Simulation summary

crystal, case, theory, remark, result
H_i in a-InGaZnO₄ (quench rate 3 K/ps), "168-atom supercell, sample 7", DD-PBE0 + transition-state theory with r2SCAN prefactors, "a learned potential made the glass; the activation energy is too high, to judge by measurements", "Ea(D) of the defect (q = +1, 100–400 °C) 1.00 eV; log₁₀(D₀ / cm² s⁻¹) for charge state +1, 100–400 °C -1.6"
an O vacancy in amorphous In-Ga-Zn oxide (In:Ga:Zn = 1:1:2), 162-atom sample no. 2, HSE06 + transition-state theory with r2SCAN prefactors, a learned potential made the glass; not checked against measurements, "Ea(D) of the defect (q = +2, 100–400 °C) 1.39 eV; log₁₀(D₀ / cm² s⁻¹) for charge state +2, 100–400 °C -1.0"